DFT results

We ran r2SCAN+rVV10 on KZnSnTe₃ [P2₁/m] and found that its per-atom electron population of the occupied Sn(5p) states is 2.1, its per-atom electron population of the occupied Te(5s) states is 1.8, its barycentre of the filled part of the Te 5s band referenced to the Fermi energy is -11.04 eV, its per-atom electron population of the occupied Te(5p) states is 4.7 and its barycentre of the filled part of the Te 5p band referenced to the Fermi energy is -2.36 eV.
We ran r²SCAN on SrPtCuGe₂ [I4̄m2] and found that its ħω_p (intraband, unscreened) is 5.46 eV, its smallest principal Drude plasma energy ħω_p is 5.30 eV, its lowest bulk plasmon energy is 14.35 eV, its negative of the ratio of the real to the imaginary part of the permittivity at 633 nm is 0.18, its αs (opaque sample) is 42 % and its luminous transmittance of a 10 nm thick film is 49 %.
When K₃Pr₂AcS₆ [C2/m] is calculated with r2SCAN+rVV10 (remark: 4f levels left out), the theoretical direct band gap is 2.94 eV, the theoretical band gap in the presence of spin-orbit coupling is 2.68 eV and the theoretical minimum direct band gap with spin-orbit coupling is 2.90 eV.
When MgZrSe₃ [P2₁/m] is calculated with r2SCAN+rVV10 shifted to the HSE06 gap, the theoretical E_onset − Eg is 0.37 eV, the direct absorption onset at α = 10 μm⁻¹ is 2.27 eV, the α at 589 nm (direct transitions only) is 9.9 per μm and the ideal PCE at 0.5 μm absorber thickness (direct transitions only) is 22.6 %.